DFT results

formula  system  method  remark  baseline mean ICOHP per surviving C–C back bond, prior to modification, surface C that goes on to bond 1 added Cl [eV]  ⟨ICOHP⟩ of intact C–C backbonds, after modification, surface C with 1 added Cl [eV]
initially bare diamond(100), with symmetric dimers (2×1), after adsorbing 4.0 HCl per nm²  1.01 nm^2 surface supercell  r²SCAN+rVV10  from a provisional projection; r2SCAN+rVV10's magnetism here may be an artefact  -12.84  -10.23